Calculated properties

With PBEsol, we obtain for In5Al3N4Sb4 (space group R3m) an electronic density of states near the Fermi level (within about 0.4 eV) of 0.319 states/eV per atom.
Calculations on Ag1 La1 Mg1 Si2 (space group I-4m2, No. 119) with r²SCAN yield a heat of formation of -0.51 eV/atom.
With vdW-DF3-opt2, we obtain for Cu1 Mg3 Zn2 (space group P4/mmm, No. 123) an electronic density of states near the Fermi level (within about 0.2 eV) of 0.310 states/eV per atom.
With r²SCAN, we obtain for Al2 B1 Ga1 P4 (space group R3m, No. 160) (-1.2% equibiaxial strain in (0001)) a volume per atom of 18.0 Å³ per atom.
With r2SCAN+D3(BJ), we obtain for BaScGeF (space group P4/nmm) a lowest q = 0 optical phonon frequency ν_opt (minus sign if imaginary) of 55.62 cm⁻¹.
Calculations on AgMnO2 (space group C2/m) (-1% biaxial strain in the (100) plane) with TPSS (remark: not the ground state) yield an electronic density of states near the Fermi level (within about 0.2 eV) of 0.049 states/eV per atom, an electron spin polarization in an energy window around EF of 66.10 % and a maximum local spin moment of 3.592 μ_B.
With r²SCAN, we obtain for cubic Laves phase NbCo2 a lowest q = 0 optical phonon frequency ν_opt (minus sign if imaginary) of -77.96 cm⁻¹.
Calculations on Co1 H6 La1 (space group R-3m, No. 166) (-1% equibiaxial strain in (0001)) with LDA (remark: without LO-TO splitting) yield an ω_max(Γ) of 1958 cm⁻¹.
Calculations on Co1 Ge1 Zr1 (space group P4/nmm, No. 129) with HSE06 (remark: without LO-TO splitting) yield an ω_max(Γ) of 298 cm⁻¹.
Calculations on C1 Ti2 Zr1 (space group C2/m, No. 12) with HSE06 yield an elastic Debye temperature θD of 410.4 K.
Calculations on Cu2 P1 S8 Sb1 (space group C2, No. 5) with rVV10 yield a heat of formation of -0.15 eV/atom.
Calculations on Be6 O1 S5 (space group P31m, No. 157) (+1.6% equibiaxial strain in (0001)) with r²SCAN yield a ΔE vs. the undeformed cell of 5.351 meV atom⁻¹ and an average in-plane stress (σxx + σyy)/2 (tensile > 0) of 4.011 GPa.